Computed values

Formula	Space group	Functional	Intrinsic charge-carrier density (ni, 900 K) [per cm³]
RhSeF	P3m1, #156	HSE06 + SOC	2.9e+15